According to r2SCAN, SrIr2In2 (P21/m) has a formation energy from the elements of -0.37 eV atom⁻¹.

According to r2SCAN, Ca4Si3O9(OH)2 (Ama2) has a formation energy from the elements of -2.96 eV atom⁻¹.

At the r2SCAN level, LaAu5In (I-4m2) shows a formation energy from the elements of -0.57 eV atom⁻¹.

At the r2SCAN level, PIO4 (C2/c) shows a formation energy from the elements of -1.38 eV atom⁻¹.

According to r2SCAN, intermetallic MgTi2In4 (I4/mmm, no. 139) has a formation energy from the elements of -0.15 eV atom⁻¹.

At the r2SCAN+rVV10 level, intermetallic BaIrAuBi2 (P2_1/m, no. 11) shows a formation energy from the elements of -0.46 eV atom⁻¹.

At the r2SCAN level, intermetallic SrCo2Ga2 (I4/mmm, no. 139) shows a formation energy from the elements of -0.16 eV atom⁻¹.

According to r2SCAN, As4 Hf1 Ni3 Pd1 Ti1 Zr1 (Pm, no. 6) has a formation energy from the elements of -0.80 eV atom⁻¹.